Simulation summary

LiRaF₃ (space group Pm3̄m) / an optimally tuned hybrid (PBE-based) / tuned SR EXX fraction: 42.6 % / spatial spread of the Wannier orbital on which the hybrid functional is tuned: 1.09 Å²
Y₆PtI₁₀ (space group P1̄) / r2SCAN+rVV10 / density: 5.29 g/cm3 / energy relative to competing phases: -12 meV per atom / cohesive energy per atom: 4.26 eV/atom
CsIn(OH)₄ (space group C2) / DFT (r2SCAN) / total magnetic moment per atom: 0.0 μB per atom
ZnInPS (space group Pca21) / hybrid DFT (HSE06) / formation energy from the elements: -0.6 eV/atom
RbCa4P3 (space group R-3m) / r2SCAN+rVV10 / density: 2.27 g/cm3 / energy relative to competing phases: 118 meV per atom / cohesive energy per atom: 3.62 eV/atom
Sc₃SnC (space group Pm3̄m) / DFT (r2SCAN) / average volume per atom: 18 A^3/atom
Y3AsS2 (space group Immm) / DFT (PBEsol) / density: 5.22 g/cm3 / D(E_F): 0.38 per eV per atom
Hg2SbF7 (space group C2/m) / r2SCAN+D4 / density: 5.99 g/cm3 / energy relative to competing phases: 25 meV per atom
LiCaI₃ (space group R3c), temperature: 300 / PET-OMAD, anharmonic (SCPH), static frequency at 300 K (on a structure that the potential relaxed and DFT didn't) / static ω(Γ) of the lowest optical branch at T = 300 K (SCPH, MLIP): 36 cm⁻¹
KSr₃Mg₄Rh₂ (space group Pm) / DFT (r2SCAN) / max. atomic moment: 0.07 μ_B / spontaneous magnetization: 0.01 T / absolute DOS spin polarization at E_F: 0.0 %
NdTiTaO₆ (space group Pna2₁) / DFT (r2SCAN) (remark: without LO-TO splitting) / highest Γ-point phonon frequency: 855 cm⁻¹
TlTiOF₃ (space group Pmm2) / DFT (r2SCAN) / total magnetic moment per atom: 0.0 μB per atom
calcium carbonate (CaCO₃) (space group R32) / DFT (r2SCAN) / density: 2.67 g/cm3 / energy relative to competing phases: 23 meV per atom / cohesive energy per atom: 6.05 eV/atom; vs experiment: CaCO3 (R-3c): cohesive energy = 5.9062 eV per atom (298.15 K, enthalpy of atomisation at 298 K); CaCO3 (calcite, R-3c): density = 2.71 g/cm³ (298 K)
Ca₃PdO₄ (space group C2/m), temperature: 300 / Boltzmann equation in PET-MAD, on a structure that the potential relaxed and DFT didn't / relative coherence contribution to the lattice thermal conductivity at 300 K (BTE, machine-learned potential): 3 % / four-phonon scattering fraction for heat-carrying phonons at 300 K (BTE, MLIP): 9 % / Λ_50 at 300 K (phonon BTE, MLIP): 19.9 nm
CuHg₂Cl₂ (space group P4̄m2) / optB86b-vdW / formation energy from the elements: -0.4 eV/atom
Y₂OsSi₂ (space group C2/m) / r2SCAN, from the Fermi surface / directionally averaged Drude plasma energy: 2.05 eV
rubidium indium molybdate (RbInMo₂O₈) (space group P3̄) / r2SCAN+rVV10 / mean refractive index change per unit pressure: 41.43 10⁻³ per GPa / maximum stress-optic constant C: 13.58 per TPa / maximum acousto-optical figure of merit n⁶p²/(ρv³) for longitudinal sound waves: 21.9 10⁻¹⁵ s³/kg / maximum n⁷p²/(ρv) for Brillouin scattering: 327.6 10⁻⁹ m² s/kg
YRhP (space group P6₃/mmc) / PET-OMAD, quasi-harmonic to first order, on a structure that the potential relaxed and DFT didn't / orientationally averaged coefficient of linear thermal expansion α at 300 K from a machine-learned interatomic potential: 8.3 ppm/K / average linear CTE (300–1000 K, MLIP): 8.8 ppm/K / mean Grüneisen constant at 300 K using a machine-learned force field: 1.44 / thermal pressure coefficient at 300 K from a machine-learning potential: 3.07 MPa/K / axial thermal expansivity along a at T = 300 K using a machine-learned force field: 9.0 ppm/K / α_b (300 K, MLIP): 9.0 ppm/K
thallium fluorosilicate (Tl₂SiF₆) (space group F4̄3m) / DFT (r2SCAN) / formation energy from the elements: -2.8 eV/atom
ruthenia (RuO₂) (space group P4₂/mnm) / DFT (PBEsol) / formation energy from the elements: -1.1 eV/atom; vs experiment: formation enthalpy = -72.8 kcal/mol (298 K)
Zr₁₁Rh₇ (space group P1) / DFT (r2SCAN) / formation energy from the elements: -0.6 eV/atom
β-CsBiS2 (space group P21/c) / r2SCAN+rVV10 / average volume per atom: 35 A^3/atom
Ba2UO2F6 (space group P-1) / DFT (r2SCAN) / calculated min. direct gap: 3.05 eV
Na₅TiNb₃O₁₂ (space group P3) / DFT (PBEsol) / formation energy from the elements: -2.5 eV/atom
Ba₂Pb (space group Pnma) / DFT (r2SCAN) / formation energy from the elements: -0.7 eV/atom; vs experiment: formation enthalpy = -201 kJ/mol
Ta₂Nb (space group Cmme) / DFT (r2SCAN) / formation energy from the elements: 0.0 eV/atom
strontium tetrafluoroberyllate (SrBeF₄) (space group P2₁/c), temperature: 300 / Boltzmann equation in PBEsol / average lattice thermal conductivity at 300 K from the Boltzmann transport equation (PBEsol): 1.45 W/m-K / lowest directional κ_L at 300 K from the PBEsol phonon Boltzmann transport equation: 1.33 W/m-K / max/min anisotropy ratio of κ_lat at 300 K from Boltzmann transport calculations using the PBEsol functional: 1.20 / mean relative phonon linewidth at 300 K (BTE, PBEsol): 4.8 % / interband tunnelling share of κ_lat at 300 K (Boltzmann equation, PBEsol functional): 30 %
Cs₂AlH₅ (space group I4mm) / mBJ / calculated E_g^dir − E_g (mBJ): 0.00 eV
V₂Mn₃Si₂ (space group Immm) / DFT (r2SCAN) (remark: the magnetic order is undecided) / total magnetic moment per atom: 0.5 μB per atom
orthorhombic CsAgCl₂ / r2SCAN, of the electrons alone / real part of the refractive index: 1.761 / birefringence Δn: 0.021
PdBi4I2 (space group I4/mcm) / r2SCAN+rVV10 / total magnetic moment per atom: 0.0 μB per atom
TlSeH (space group P4/nmm) / DFT (r2SCAN) / larger of the average electron and hole effective masses: 0.46 m_e